First-principles data

Pb4S2SeTe [Pm] by PBE (remark: doubtful) => me* 0.25 m0
AuPtGe2 [Pnnm] by PW91 => DOS within ~0.2 eV of EF 0.378 states/eV per atom